Relaxed structures from a DFT study of Ba on Bi's site in BiSbTe3 (P2/m)

They can include metastable forms and reference structures, such as a clean host or a free molecule. Learned potentials proposed many of the starting structures, and made any amorphous part.

A periodic cell (BaBi9Sb10Te30, charge -1), relaxed in r2SCAN+rVV10:
50
Lattice="-7.5259 8.6777 0.0044 5.0161 4.3389 10.3884 2.5098 8.6777 -10.3928" pbc="T T T"
Bi -2.579 13.015 -8.367
Sb 1.282 10.897 -8.328
Te 0.101 8.671 -6.703
Te 0.025 13.037 -6.727
Te -3.966 14.943 -6.542
Te 3.588 11.11 -6.438
Te -1.213 6.508 -3.769
Te -1.24 10.83 -3.787
Te -1.179 15.21 -3.765
Te 2.406 8.688 -3.72
Te -5.154 12.98 -3.694
Te 2.362 13.068 -3.699
Bi -2.49 13.009 -2.075
Bi 5.007 13.007 -2.083
Bi -2.515 17.325 -2.065
Sb 1.231 6.478 -2.008
Bi -2.515 8.67 -2.028
Sb -6.299 10.826 -2.006
Sb 1.238 10.854 -2.016
Sb 1.272 15.191 -1.971
Te -3.763 6.455 -0.051
Te 3.732 10.841 -0.057
Te -3.695 10.911 -0.06
Te 0.019 13.043 -0.052
Te 7.417 12.97 -0.057
Te 0.045 4.326 -0.007
Te -0.004 8.667 -0.031
Te -3.759 15.178 -0.022
Te 3.777 15.188 -0.033
Te -0.03 17.368 -0.002
Sb -1.197 6.537 1.992
Bi 2.517 8.689 1.994
Sb -1.182 10.84 2
Sb 6.288 10.806 2.005
Bi 2.534 13.028 1.988
Sb -1.265 15.171 1.988
Bi 2.478 4.335 2.077
Ba -5.046 8.708 2.117
Te 1.247 6.537 3.738
Te 5.047 8.597 3.686
Te -2.12 8.689 3.735
Te 1.3 10.881 3.734
Te -2.409 12.957 3.688
Te 1.205 15.127 3.734
Te 3.821 6.496 6.595
Te -3.744 10.832 6.586
Te -0.013 8.696 6.716
Te -0.09 13.027 6.695
Bi 2.53 8.655 8.363
Sb -1.273 10.825 8.377

A periodic cell (BaBi9Sb10Te30, charge +1), relaxed in r2SCAN+rVV10:
50
Lattice="-7.5259 8.6777 0.0044 5.0161 4.3389 10.3884 2.5098 8.6777 -10.3928" pbc="T T T"
Bi -2.4 12.917 -8.525
Sb 1.207 10.728 -8.338
Te -0.169 8.656 -6.694
Te 0.089 12.975 -6.704
Te 3.399 10.106 -6.327
Te -4.081 15.893 -6.33
Te -1.176 15.309 -3.853
Te -1.189 10.863 -3.795
Te -1.149 6.482 -3.746
Te 2.348 12.968 -3.684
Te -5.136 13.09 -3.715
Te 2.272 8.693 -3.361
Bi 5.069 12.939 -2.215
Bi -2.482 13.07 -2.194
Bi -2.441 8.677 -2.099
Sb -6.272 10.818 -2.071
Bi -2.449 17.399 -2.076
Sb 1.189 15.198 -1.986
Sb 1.173 6.421 -1.814
Sb 1.177 10.919 -1.834
Te -3.651 6.323 -0.215
Te -3.608 11.024 -0.21
Te 7.399 13.002 -0.123
Te -0.016 8.645 0.048
Te 3.734 10.903 0.02
Te -0.089 13.181 -0.022
Te 3.726 15.194 0.036
Te -0.008 17.389 0.032
Te 0.006 4.19 0.071
Te 3.736 6.495 0.074
Ba -4.796 8.69 1.67
Bi 2.629 4.416 1.896
Bi 2.347 13.021 1.996
Sb -1.184 15.281 2.04
Sb -1.118 6.483 2.056
Bi 2.512 8.741 2.064
Sb -1.187 10.84 2.068
Sb 6.178 10.986 2.061
Te -2.174 8.663 3.737
Te 5.106 8.729 3.731
Te -2.408 12.983 3.689
Te 1.295 6.443 3.758
Te 1.245 10.874 3.813
Te 1.216 15.275 3.771
Te 3.877 6.428 6.491
Te -3.737 10.791 6.523
Te 0.012 8.672 6.691
Te -0.052 12.998 6.657
Bi 2.6 8.571 8.252
Sb -1.153 10.808 8.36

A periodic cell (BaBi19Sb20Te60, charge -1), relaxed in r2SCAN+rVV10:
100
Lattice="10.0357 4.3389 -10.3972 -2.5098 13.0166 10.3928 12.5419 4.3389 10.384" pbc="T T T"
Te 7.58 4.357 -6.677
Te 11.057 6.744 -6.491
Te 6.352 6.535 -3.782
Te 13.858 6.505 -3.782
Te 9.961 4.332 -3.717
Te 9.933 8.752 -3.663
Bi 5.03 4.349 -2.056
Bi 12.553 8.699 -2.053
Sb 8.76 6.512 -2.006
Sb 16.313 6.52 -2
Sb 8.769 10.856 -1.965
Te 3.798 2.236 -0.061
Te 7.543 4.354 -0.038
Te 3.761 6.513 -0.01
Te 11.298 6.511 -0.032
Te 7.518 8.671 0.004
Te 15.043 8.672 -0.008
Te 11.288 10.839 0.004
Te 15.036 12.974 -0.016
Te 7.528 13.038 0.059
Bi 10.041 4.351 2.002
Sb 6.276 6.484 1.98
Sb 13.807 6.521 1.981
Bi 2.496 8.683 2.018
Bi 10.027 8.662 2.016
Bi 17.554 8.681 2.016
Sb 6.277 10.828 1.995
Sb 13.803 10.864 1.981
Bi 17.537 12.998 1.989
Sb 13.857 15.205 2.032
Bi 2.455 4.345 2.077
Sb 21.329 10.887 2.056
Bi 9.991 13.009 2.086
Sb 6.289 15.141 2.063
Ba 10.027 17.36 2.121
Te 5.079 4.323 3.691
Te 8.708 6.495 3.744
Te 16.231 6.516 3.744
Te 5.077 8.66 3.684
Te 12.606 8.677 3.683
Te 16.234 10.852 3.745
Te 5.018 12.985 3.689
Te 12.616 13.029 3.705
Te 20.077 13.068 3.668
Te 16.296 15.158 3.737
Te 1.181 6.56 3.751
Te 8.71 10.792 3.759
Te 12.902 17.358 3.791
Te 8.557 14.962 3.914
Te 3.834 6.491 6.607
Te 11.359 6.504 6.617
Te 3.827 10.837 6.637
Te 11.356 10.833 6.624
Te 3.826 15.172 6.626
Te 11.359 15.181 6.607
Te 18.885 15.199 6.648
Te 7.443 4.32 6.681
Te -0.084 8.678 6.713
Te 7.455 8.662 6.701
Te 14.976 8.677 6.681
Te 7.425 12.947 6.725
Te 14.986 13.013 6.691
Te 15.048 17.35 6.739
Bi 10.043 4.333 8.333
Bi 2.516 8.662 8.341
Bi 10.045 13.012 8.342
Bi 17.572 13.011 8.346
Bi 10.047 17.368 8.324
Sb 6.257 6.5 8.398
Sb 13.782 6.499 8.402
Bi 10.044 8.663 8.353
Sb 6.247 10.826 8.416
Sb 13.788 10.838 8.388
Sb -1.268 10.852 8.428
Bi 2.51 13.011 8.377
Sb 6.254 15.18 8.385
Sb 13.794 15.193 8.386
Bi 17.592 17.362 8.391
Te 12.474 4.346 10.334
Te 1.289 10.781 10.344
Te 8.764 6.494 10.358
Te 12.539 8.679 10.389
Te 8.783 10.844 10.376
Te 5.022 13.012 10.391
Te 12.538 13.021 10.373
Te 8.78 15.183 10.371
Te 16.309 15.19 10.383
Te 12.522 17.353 10.369
Te 16.28 19.535 10.377
Sb 11.292 10.862 12.368
Bi 7.533 13.017 12.406
Sb 3.822 15.161 12.428
Sb 11.3 15.196 12.367
Bi 15.015 17.356 12.396
Te 10.105 13.031 14.071
Te 6.264 15.218 14.135
Te 13.719 15.193 14.134
Te 10.103 17.362 14.071
Te 8.859 15.168 17.026
Te 12.47 17.346 17.1

A periodic cell (BaBi9Sb10Te30, charge -1), relaxed in HSE06:
50
Lattice="-7.5259 8.6777 0.0044 5.0161 4.3389 10.3884 2.5098 8.6777 -10.3928" pbc="T T T"
Bi -2.585 13.013 -8.378
Sb 1.274 10.921 -8.325
Te 0.098 8.682 -6.74
Te 0.022 13.054 -6.749
Te -3.994 14.923 -6.575
Te 3.563 11.128 -6.488
Te -1.2 6.505 -3.732
Te 2.412 8.679 -3.687
Te -1.229 10.829 -3.748
Te 2.359 13.071 -3.656
Te -1.176 15.211 -3.736
Te -5.15 12.965 -3.645
Bi -2.478 13.003 -2.059
Bi 5.022 12.998 -2.065
Bi -2.511 17.32 -2.055
Sb 1.225 6.47 -2.001
Bi -2.509 8.667 -2.018
Sb -6.299 10.816 -1.997
Sb 1.241 10.848 -2.009
Sb 1.262 15.178 -1.96
Te -3.756 6.449 -0.055
Te 3.725 10.844 -0.065
Te -3.688 10.913 -0.064
Te 0.023 13.046 -0.062
Te 7.414 12.965 -0.051
Te 0.046 4.325 -0.012
Te -0.003 8.666 -0.035
Te -3.757 15.181 -0.026
Te 3.774 15.184 -0.046
Te -0.038 17.368 -0.001
Sb -1.187 6.554 1.988
Bi 2.518 8.695 1.975
Sb -1.177 10.848 1.994
Sb 6.29 10.813 1.992
Bi 2.529 13.031 1.973
Sb -1.262 15.173 1.977
Bi 2.47 4.344 2.059
Ba -5.042 8.709 2.113
Te 5.045 8.596 3.642
Te 1.24 6.539 3.699
Te -2.103 8.7 3.712
Te 1.29 10.882 3.694
Te -2.413 12.963 3.654
Te 1.193 15.132 3.695
Te 3.829 6.486 6.645
Te -3.728 10.823 6.628
Te -0.089 13.014 6.728
Te -0.019 8.691 6.755
Bi 2.527 8.657 8.372
Sb -1.274 10.823 8.392

A periodic cell (BaBi9Sb10Te30, net moment 1 μB), relaxed in HSE06:
50
Lattice="-7.5259 8.6777 0.0044 5.0161 4.3389 10.3884 2.5098 8.6777 -10.3928" pbc="T T T"
Bi -2.591 12.999 -8.375
Sb 1.265 10.922 -8.299
Te 0.103 8.673 -6.722
Te 0.024 13.057 -6.735
Te -4.008 14.908 -6.577
Te 3.563 11.105 -6.48
Te -1.19 6.497 -3.762
Te -1.223 10.829 -3.784
Te -1.171 15.21 -3.768
Te 2.414 8.67 -3.718
Te -5.156 12.951 -3.679
Te 2.358 13.061 -3.694
Bi -2.498 8.661 -2.051
Bi -2.471 12.996 -2.083
Bi 5.023 12.993 -2.089
Bi -2.508 17.315 -2.081
Sb 1.231 6.456 -2.016
Sb -6.287 10.803 -2.02
Sb 1.249 10.833 -2.038
Sb 1.273 15.162 -1.989
Te -3.753 6.433 -0.076
Te -0.005 8.654 -0.053
Te 3.721 10.834 -0.078
Te -3.675 10.905 -0.071
Te 0.028 13.042 -0.072
Te 7.408 12.951 -0.068
Te 3.766 15.177 -0.06
Te 0.051 4.315 -0.018
Te -3.753 15.174 -0.035
Te -0.032 17.361 -0.007
Sb -1.186 6.556 2
Bi 2.514 8.683 1.969
Sb -1.176 10.849 2.007
Sb 6.282 10.809 1.987
Bi 2.528 13.023 1.98
Sb -1.265 15.17 1.975
Bi 2.469 4.331 2.053
Ba -5.035 8.69 2.094
Te 5.042 8.583 3.646
Te 1.243 6.524 3.705
Te -2.091 8.701 3.732
Te 1.295 10.868 3.704
Te -2.409 12.955 3.661
Te 1.186 15.114 3.704
Te 3.847 6.488 6.62
Te -3.723 10.823 6.599
Te -0.008 8.683 6.73
Te -0.096 13.008 6.698
Bi 2.535 8.65 8.356
Sb -1.273 10.812 8.377

A periodic cell (BaBi9Sb10Te30, charge +1), relaxed in HSE06:
50
Lattice="-7.5259 8.6777 0.0044 5.0161 4.3389 10.3884 2.5098 8.6777 -10.3928" pbc="T T T"
Bi -2.38 12.883 -8.549
Sb 1.195 10.725 -8.341
Te -0.187 8.662 -6.722
Te 0.096 12.966 -6.73
Te -4.146 15.946 -6.352
Te 3.351 10.081 -6.341
Te -1.179 10.853 -3.768
Te -1.167 15.323 -3.82
Te -1.142 6.487 -3.726
Te -5.156 13.069 -3.68
Te 2.337 12.97 -3.64
Te 2.291 8.689 -3.35
Bi 5.084 12.931 -2.207
Bi -2.486 13.053 -2.191
Bi -2.436 8.675 -2.095
Sb -6.274 10.813 -2.06
Bi -2.433 17.401 -2.069
Sb 1.177 15.192 -1.979
Sb 1.172 6.425 -1.818
Sb 1.193 10.906 -1.841
Te -3.661 6.318 -0.222
Te -3.603 11.028 -0.204
Te 7.39 13.004 -0.11
Te -0.014 8.638 0.042
Te 3.73 10.898 0.022
Te -0.089 13.184 -0.033
Te 3.723 15.193 0.034
Te -0.006 17.385 0.041
Te 0.007 4.188 0.062
Te 3.729 6.493 0.074
Ba -4.8 8.693 1.683
Bi 2.65 4.449 1.871
Bi 2.342 13.015 1.982
Sb -1.176 15.294 2.035
Sb -1.1 6.488 2.062
Bi 2.52 8.754 2.051
Sb -1.18 10.851 2.081
Sb 6.157 11.004 2.06
Te 1.302 6.46 3.725
Te -2.15 8.668 3.715
Te 5.105 8.733 3.716
Te -2.4 12.987 3.671
Te 1.213 15.257 3.735
Te 1.24 10.877 3.785
Te 3.892 6.407 6.507
Te -3.736 10.785 6.558
Te 0.008 8.689 6.714
Te -0.057 12.992 6.685
Bi 2.604 8.575 8.244
Sb -1.134 10.804 8.369

A periodic cell (BaBi9Sb10Te30, charge -1), relaxed in DD-RSH-CAM:
50
Lattice="-7.5259 8.6777 0.0044 5.0161 4.3389 10.3884 2.5098 8.6777 -10.3928" pbc="T T T"
Bi -2.583 13.015 -8.37
Sb 1.28 10.912 -8.324
Te 0.1 8.677 -6.714
Te 0.022 13.047 -6.725
Te -3.978 14.939 -6.551
Te 3.582 11.112 -6.456
Te -1.205 6.506 -3.765
Te -1.233 10.829 -3.781
Te -1.179 15.208 -3.766
Te 2.41 8.681 -3.714
Te -5.153 12.966 -3.671
Te 2.36 13.074 -3.682
Bi -2.482 13.004 -2.07
Bi 5.019 13.001 -2.075
Bi -2.511 17.321 -2.064
Sb 1.225 6.473 -2.004
Bi -2.512 8.667 -2.026
Sb -6.302 10.819 -1.999
Sb 1.239 10.851 -2.013
Sb 1.261 15.184 -1.962
Te -3.761 6.454 -0.054
Te 3.728 10.843 -0.063
Te -3.693 10.91 -0.064
Te 0.022 13.044 -0.06
Te 7.419 12.967 -0.052
Te 0.046 4.327 -0.01
Te -0.004 8.667 -0.033
Te -3.758 15.179 -0.024
Te 3.774 15.187 -0.042
Te -0.036 17.368 0.001
Sb -1.19 6.547 1.99
Bi 2.518 8.694 1.986
Sb -1.177 10.847 1.996
Sb 6.293 10.811 1.997
Bi 2.53 13.03 1.982
Sb -1.261 15.171 1.981
Bi 2.473 4.34 2.07
Ba -5.044 8.709 2.118
Te 1.244 6.539 3.731
Te 5.047 8.596 3.669
Te -2.121 8.697 3.724
Te 1.294 10.882 3.726
Te -2.411 12.959 3.681
Te 1.198 15.131 3.727
Te 3.824 6.49 6.613
Te -3.735 10.824 6.594
Te -0.016 8.692 6.734
Te -0.091 13.019 6.703
Bi 2.529 8.658 8.366
Sb -1.276 10.825 8.389

A periodic cell (BaBi9Sb10Te30, net moment 1 μB), relaxed in DD-RSH-CAM:
50
Lattice="-7.5259 8.6777 0.0044 5.0161 4.3389 10.3884 2.5098 8.6777 -10.3928" pbc="T T T"
Bi -2.589 13 -8.368
Sb 1.271 10.914 -8.298
Te 0.104 8.668 -6.698
Te 0.023 13.052 -6.713
Te -3.991 14.924 -6.555
Te 3.585 11.086 -6.454
Te -1.196 6.498 -3.792
Te -1.228 10.829 -3.814
Te -1.176 15.207 -3.794
Te 2.414 8.671 -3.742
Te -5.156 12.953 -3.704
Te 2.361 13.064 -3.718
Bi -2.501 8.661 -2.06
Bi -2.475 12.997 -2.092
Bi 5.019 12.995 -2.098
Bi -2.508 17.316 -2.088
Sb 1.231 6.459 -2.02
Sb -6.29 10.807 -2.023
Sb 1.246 10.836 -2.043
Sb 1.271 15.168 -1.992
Te -3.757 6.438 -0.074
Te -0.006 8.655 -0.052
Te 3.724 10.832 -0.076
Te -3.68 10.901 -0.072
Te 0.026 13.039 -0.07
Te 7.412 12.954 -0.07
Te 3.766 15.18 -0.057
Te 0.049 4.316 -0.015
Te -3.754 15.173 -0.034
Te -0.03 17.362 -0.006
Sb -1.188 6.551 2.002
Bi 2.515 8.682 1.979
Sb -1.175 10.847 2.01
Sb 6.286 10.807 1.992
Bi 2.53 13.023 1.989
Sb -1.263 15.167 1.979
Bi 2.472 4.328 2.062
Ba -5.036 8.689 2.098
Te 1.248 6.525 3.735
Te 5.043 8.583 3.671
Te -2.111 8.698 3.744
Te 1.301 10.868 3.735
Te -2.411 12.952 3.685
Te 1.192 15.113 3.735
Te 3.838 6.492 6.592
Te -3.731 10.824 6.568
Te -0.003 8.684 6.71
Te -0.097 13.012 6.675
Bi 2.536 8.652 8.351
Sb -1.274 10.813 8.374

A periodic cell (BaBi9Sb10Te30, charge +1), relaxed in DD-RSH-CAM with forces of up to 0.11 eV/Å left:
50
Lattice="-7.5259 8.6777 0.0044 5.0161 4.3389 10.3884 2.5098 8.6777 -10.3928" pbc="T T T"
Bi -2.393 12.904 -8.528
Sb 1.205 10.727 -8.336
Te -0.157 8.653 -6.693
Te 0.087 12.965 -6.718
Te 3.37 10.084 -6.32
Te -4.117 15.924 -6.327
Te -1.188 10.86 -3.79
Te -1.173 15.329 -3.843
Te -1.143 6.477 -3.748
Te 2.343 12.962 -3.66
Te -5.162 13.083 -3.709
Te 2.289 8.692 -3.378
Bi 5.07 12.939 -2.219
Bi -2.49 13.076 -2.208
Bi -2.444 8.673 -2.107
Sb -6.274 10.811 -2.071
Bi -2.452 17.391 -2.076
Sb 1.19 15.2 -1.99
Sb 1.183 6.432 -1.825
Sb 1.191 10.899 -1.845
Te -3.659 6.315 -0.221
Te -3.602 11.036 -0.208
Te 7.387 13.006 -0.122
Te -0.013 8.643 0.045
Te 3.737 10.896 0.024
Te -0.086 13.174 -0.029
Te 3.726 15.197 0.042
Te -0.006 17.386 0.033
Te 0.011 4.195 0.063
Te 3.73 6.492 0.074
Ba -4.809 8.689 1.695
Bi 2.642 4.439 1.891
Bi 2.36 13.022 2.003
Sb -1.191 15.288 2.044
Sb -1.112 6.483 2.067
Bi 2.523 8.74 2.065
Sb -1.186 10.846 2.083
Sb 6.176 10.994 2.065
Te 1.307 6.455 3.748
Te -2.159 8.664 3.738
Te 5.109 8.741 3.746
Te -2.41 12.987 3.699
Te 1.243 10.872 3.81
Te 1.218 15.27 3.761
Te 3.894 6.411 6.468
Te -3.74 10.778 6.54
Te 0.004 8.686 6.688
Te -0.063 13 6.655
Bi 2.597 8.561 8.237
Sb -1.151 10.811 8.359
